Simulation summary

Calculations on interstitial N in β-Si3N4 (space group P63/m) (net spin 1 μB at charge +2 and 0 μB at charge +1) with DD-r²SCAN (remark: from an extrapolated curve; such barriers missed their lab check, and real ones can be far lower) yield a classical hole trapping barrier from configuration-coordinate potential energy curves, defect charge +1 before capture of 0.16 eV and a Marcus barrier for hole capture in charge state +1 of 0.07 eV.
With HSE, we obtain for the C vacancy in 4H-silicon carbide (k configuration on the C sublattice, M(q = 0) = 0 μ_B, M(q = -1) = 1 μ_B) (remark: one charge is never the lowest (negative U); the carrier changes its orbital on the way; from an extrapolated curve; such barriers missed their lab check, and real ones can be far lower) a classical barrier to electron trapping by the defect in charge state 0, from configuration-coordinate curves of 0.02 eV and a classical hole trapping barrier from configuration-coordinate potential energy curves, defect charge -1 before capture of 2.46 eV.
With HSE, we obtain for Rh on Ga's site in InGaZnO4 (space group P2/m) (with its cations ordered, net spin 2 μB at charge 0 and 1 μB at charge -1) (remark: from an extrapolated curve; such barriers missed their lab check, and real ones can be far lower) a classical hole trapping barrier from configuration-coordinate potential energy curves, defect charge -1 before capture of 1.07 eV.
Calculations on the complex formed by the vacancy and Al at a substitutional site in diamond cubic silicon (space group Fd3̄m) (overall spin moment 1 μB when the defect charge is 0, 2 μB when it is -1) with r²SCAN (remark: the spin is unsure; such barriers missed their lab check, and real ones can be far lower) yield a classical barrier to electron trapping by the defect in charge state 0, from configuration-coordinate curves of 1.79 eV and a Marcus barrier for hole capture in charge state -1 of 1.04 eV.
Calculations on a S atom occupying an O lattice site in monoclinic zirconia (O sublattice position coordinated by 3 Zr atoms, mean separation 2.09 Å, total spin magnetization 0 μB (charge state +4), 1 μB (charge state +3)) with HSE (remark: it has rearranged away from the named sites; one charge is never the lowest (negative U); one vibration describes it poorly; the host also self-traps holes; such barriers missed their lab check, and real ones can be far lower) yield a classical hole trapping barrier from configuration-coordinate potential energy curves, defect charge +3 before capture of 0.04 eV and a Marcus barrier for hole capture in charge state +3 of 0.00 eV.
With HSE, we obtain for a Rh atom occupying a Hf lattice site in monoclinic hafnium oxide (overall spin moment 0 μB when the defect charge is -1, 1 μB when it is -2) (remark: the carrier changes its orbital on the way; the host also self-traps holes; such barriers missed their lab check, and real ones can be far lower) a classical hole trapping barrier from configuration-coordinate potential energy curves, defect charge -2 before capture of 1.85 eV and a Marcus barrier for hole capture in charge state -2 of 1.44 eV.
Calculations on N on Ga's site in wurtzite GaN (space group P63mc) (net spin 0 μB at charge 0 and 1 μB at charge -1, in a metastable form at charge 0) with DD-r²SCAN (remark: from an extrapolated curve; such barriers missed their lab check, and real ones can be far lower) yield a classical hole trapping barrier from configuration-coordinate potential energy curves, defect charge -1 before capture of 0.62 eV.
Calculations on a Tc atom occupying a Ga lattice site in β-gallium oxide (space group C2/m) (on Ga bonded to 4 O at 1.84 Å on average, magnetization 1 μB per cell at charge +3 and 2 μB per cell at charge +2, not the lowest-energy form at charge +2) with DD-r²SCAN (remark: the host also self-traps holes; such barriers missed their lab check, and real ones can be far lower) yield a classical hole trapping barrier from configuration-coordinate potential energy curves, defect charge +2 before capture of 0.03 eV and a Marcus barrier for hole capture in charge state +2 of 0.02 eV.
Calculations on a Se atom occupying an O lattice site in α-quartz silica (space group P3₂21) (spin state with total moment 2 μB for defect charge +2 and 1 μB for defect charge +1, metastable form of the defect at charge +2) with HISS (remark: the carrier changes its orbital on the way; one vibration describes it poorly; such barriers missed their lab check, and real ones can be far lower) yield a classical hole trapping barrier from configuration-coordinate potential energy curves, defect charge +1 before capture of 0.30 eV and a Marcus barrier for hole capture in charge state +1 of 0.03 eV.